When C18H20N4O6 (P-1, no. 2) is calculated with r2SCAN+rVV10 shifted to the HSE06 gap, the direct absorption onset at α = 1 μm⁻¹ is 4.52 eV, the theoretical onset energy in excess of the band gap E_g is 1.15 eV, the direct absorption onset at α = 10 μm⁻¹ is 4.63 eV, the optical absorption coefficient for vertical transitions at a wavelength of 589 nm is 0.00 per μm and the maximum theoretical PV efficiency for a 0.5-micrometer-thick absorber (direct absorption only) is 0.5 %.